Calculated properties

compound & space group & method & permittivity at 633 nm (ε1) & permittivity at 633 nm (ε2) \\
\hline
tetragonal Al3RhCo2 & P4/mmm, no. 123 & r²SCAN & 0.71 & 16 \\
monoclinic Ga8Ag2Pd3 & P2/m, no. 10 & r²SCAN & -13 & 24 \\
tetragonal Al2Sc5Sb & I4/mcm, no. 140 & r²SCAN & -2.8 & 15 \\
tetragonal Mg2ScSr & P4/mmm, no. 123 & r²SCAN & -2.9 & 11 \\
VRu4Ga3 & I4/mmm & r²SCAN & 15 & 29 \\
orthorhombic Ni3Er2Si5 & Ibam, no. 72 & r²SCAN & 3.8 & 17 \\
tetragonal Mg3CaSr2 & P4/mmm, no. 123 & r²SCAN & -4.8 & 11 \\
cubic IrNiNb6 & Pm-3, no. 200 & r²SCAN & -6.4 & 38 \\
monoclinic Ga2Zn4Y3 & C2/m, no. 12 & r²SCAN & -5.4 & 11 \\
orthorhombic Al5Ag3Ca & Cmcm, no. 63 & r²SCAN & -7.4 & 29 \\
orthorhombic BiSn2SrBa & Imm2, no. 44 & r2SCAN+rVV10 & 5.1 & 13 \\
tetragonal RhSc2Ge2 & P4/mbm, no. 127 & r²SCAN & 11 & 16 \\
monoclinic Sn3Pd2Ca3 & C2/m, no. 12 & r²SCAN & -6.7 & 13 \\
MgZn3Al3 & P63/m & r²SCAN & -45 & 25 \\
tetragonal Al4NiFe2 & I4/mmm, no. 139 & r²SCAN & -7.0 & 21 \\
rhombohedral InCu2Sr & R-3m, no. 166 & r²SCAN & -7.8 & 6.4 \\